crystal & space group & method & maximum atomic magnetic moment μ$_{max}$ [μ_B] & net magnetization [T] & magnitude of the spin polarisation of the Fermi-level density of states [%] & energy gain of the FM state over the most stable alternative spin configuration [meV per magnetic atom] \\
\hline
VWFe & I4mm & r2SCAN & 2.27 & 0.35 & 51 & 7 \\